First-principles data

compound; space group; system; method; remark; result; measured
CuF3; C2/m; +3% shear strain between [010] and [001]; r²SCAN+D3(BJ); -; "onset of the high-absorption region (α ≥ 10/μm) 2.160 eV; reflectivity R(λ = 589 nm) 20.59 %; optical constant n at 589 nm 2.590; optical constant k at λ = 589 nm 0.396; optical constant n at 193 nm 0.580; optical constant k at λ = 193 nm 0.197"; -
B6 Ca1 O12 Pb2; R3̄; -; r2SCAN; -; "onset of the high-absorption region (α ≥ 10/μm) 5.474 eV; reflectivity R(λ = 589 nm) 8.844 %; optical constant n at 589 nm 1.847; optical constant k at λ = 589 nm 0.000; optical constant n at 193 nm 2.287; optical constant k at λ = 193 nm 0.733"; -
Hf1 O10 V2 W1; P4; -; r2SCAN; doubtful: the cell's symmetry or starting geometry may have kept it from a lower structure; onset of the high-absorption region (α ≥ 10/μm) 3.354 eV; -
double perovskite Sr2AlTaO6; Fm-3m; -; HSE06; -; "onset of the high-absorption region (α ≥ 10/μm) 6.021 eV; reflectivity R(λ = 589 nm) 10.65 %; optical constant n at 589 nm 1.969; optical constant k at λ = 589 nm 0.000; optical constant n at 193 nm 2.971; optical constant k at λ = 193 nm 0.466"; -
SeO2; Pmc21; +2% biaxial strain in the (010) plane; r²SCAN+D3(BJ); -; "onset of the high-absorption region (α ≥ 10/μm) 4.376 eV; reflectivity R(λ = 589 nm) 13.44 %; optical constant n at 589 nm 2.158; optical constant k at λ = 589 nm 0.000; optical constant n at 193 nm 2.038; optical constant k at λ = 193 nm 1.462"; unstrained SeO2 (P42/mbc): refractive index = 1.76 (at 589 nm)
β-PbO; Pbcm; -; LAK; -; "onset of the high-absorption region (α ≥ 10/μm) 3.080 eV; reflectivity R(λ = 589 nm) 20.81 %; optical constant n at 589 nm 2.678; optical constant k at λ = 589 nm 0.000; optical constant n at 193 nm 1.935; optical constant k at λ = 193 nm 1.494"; refractive index = 2.51 (massicot, at 589 nm)
Au1 Bi2 Cu1 O2 S2; P4̄m2; -; GW (G₀W₀@r²SCAN); -; "onset of the high-absorption region (α ≥ 10/μm) 1.808 eV; reflectivity R(λ = 589 nm) 35.10 %; optical constant n at 589 nm 3.739; optical constant k at λ = 589 nm 0.767; optical constant n at 193 nm 2.279; optical constant k at λ = 193 nm 2.123"; -
C3 Ge2; C2/m; fixed Si₂C₃ cell; r2SCAN; -; "onset of the high-absorption region (α ≥ 10/μm) 2.829 eV; reflectivity R(λ = 589 nm) 29.65 %; optical constant n at 589 nm 3.390; optical constant k at λ = 589 nm 0.043; optical constant n at 193 nm 3.314; optical constant k at λ = 193 nm 1.973"; -
Ag1 Cl4 K2 Rb1; P2/m; -; DD-RSH-CAM; -; "onset of the high-absorption region (α ≥ 10/μm) 8.538 eV; reflectivity R(λ = 589 nm) 4.408 %; optical constant n at 589 nm 1.532; optical constant k at λ = 589 nm 0.000; optical constant n at 193 nm 1.658; optical constant k at λ = 193 nm 0.000"; -
Ag3 As2 Na3; R3̄m; fixed Na₃Ag₃Sb₂ cell; HSE06; -; "onset of the high-absorption region (α ≥ 10/μm) 1.550 eV; reflectivity R(λ = 589 nm) 35.33 %; optical constant n at 589 nm 3.747; optical constant k at λ = 589 nm 0.801; optical constant n at 193 nm 0.987; optical constant k at λ = 193 nm 1.571"; -
ordered HgSe₀.₇₅S₀.₂₅; Cc; -; rev-vdW-DF2; -; "onset of the high-absorption region (α ≥ 10/μm) 1.617 eV; optical constant n at 589 nm 4.101; optical constant k at λ = 589 nm 1.387; optical constant n at 193 nm 1.261; optical constant k at λ = 193 nm 1.679"; -
ordered MgSn₀.₅Si₀.₅N₂; I4̄2m; uniaxial strain ε = -0.5% along [001]; vdW-DF2; -; "onset of the high-absorption region (α ≥ 10/μm) 3.492 eV; reflectivity R(λ = 589 nm) 18.58 %; optical constant n at 589 nm 2.514; optical constant k at λ = 589 nm 0.046; optical constant n at 193 nm 2.344; optical constant k at λ = 193 nm 0.975"; -
Cd3 S4 Sn1; Pm; -; TM; -; "onset of the high-absorption region (α ≥ 10/μm) 2.046 eV; reflectivity R(λ = 589 nm) 30.23 %; optical constant n at 589 nm 3.344; optical constant k at λ = 589 nm 0.548; optical constant n at 193 nm 2.027; optical constant k at λ = 193 nm 2.012"; -
AuCl3; P21/c; +0.75% biaxial strain in the (001) plane; HSE06+D3(BJ); -; "onset of the high-absorption region (α ≥ 10/μm) 2.821 eV; reflectivity R(λ = 589 nm) 16.56 %; optical constant n at 589 nm 2.372; optical constant k at λ = 589 nm 0.000; optical constant n at 193 nm 0.909; optical constant k at λ = 193 nm 0.213"; -
Be1 S4 Te2 Zn5; R3; -; TASK; -; "onset of the high-absorption region (α ≥ 10/μm) 4.316 eV; reflectivity R(λ = 589 nm) 17.12 %; optical constant n at 589 nm 2.412; optical constant k at λ = 589 nm 0.000; optical constant n at 193 nm 2.858; optical constant k at λ = 193 nm 1.685"; -
Ga3 O14 Sb1 Si2 Sr3; P321; fixed Ba₃Ga₃Si₂SbO₁₄ cell; r2SCAN; -; "onset of the high-absorption region (α ≥ 10/μm) 4.739 eV; reflectivity R(λ = 589 nm) 7.898 %; optical constant n at 589 nm 1.782; optical constant k at λ = 589 nm 0.000; optical constant n at 193 nm 2.027; optical constant k at λ = 193 nm 0.207"; -